Simulation summary

| formula | symmetry | system | theory | remark | average DOS within approximately ±0.2 eV of the Fermi level [states/eV per atom] |
|---|---|---|---|---|---|
| NiSn3 | P63/m | - | HSE03 | - | 0.321 |
| 4H-Ag | - | (10-11) surface plane, d_slab = 6.6 Å | r²SCAN+D3(BJ) | - | 0.317 |
| Ag3AlLa | I4mm | (100) surface plane, d_slab = 6.4 Å | r2SCAN | doubtful | 0.704 |
| Ga3NAsSb | Imm2 | (010) surface, 3.9 Å film | PBEsol | doubtful: the k-points may have missed a band edge, or a crossing of bands | 0.056 |
| ScTeSe | Cmcm | (010) surface, 21.7 Å film | HSE06 | doubtful | 0.413 |
| As2AuHf6 | P-62m | - | HSE06 | - | 0.437 |
| LaMgNi2Si2 | P-3m1 | (11-20) surface plane, d_slab = 8.2 Å | WC | - | 0.780 |
| ordered Zr0.8Ti0.2N | I4/m | (110) surface plane, d_slab = 20.1 Å | HSE06 | - | 0.343 |